Simulation summary

hexagonal Zr2TlC (space group P6_3/mmc), cell and coordinates from the r²SCAN meta-GGA | HSE06 + Boltzmann transport with a constant mean free path (remark: not checked against measurements) | transverse orbital magnetoresistance Δρ/ρ (averaged over three axes, with field times mean free path at 100 T nm): 2.4 % | transverse orbital magnetoresistance Δρ/ρ (averaged over three axes, with field times mean free path at 1000 T nm): 48 % | longitudinal orbital magnetoresistance Δρ/ρ (averaged over three axes, with field times mean free path at 100 T nm): 0.41 % | longitudinal orbital magnetoresistance Δρ/ρ (averaged over three axes, with field times mean free path at 1000 T nm): 6.5 %
splitting of chemisorbed AlCl3 into adsorbed AlCl2 and a chlorine adatom on Al-terminated θ-CuAl2(001) | rev-vdW-DF2 (remark: this method missed its lab check) | activation barrier from the adsorbed reactant: 0.28 eV | energy of the transition state relative to the gas-phase reactant: -1.55 eV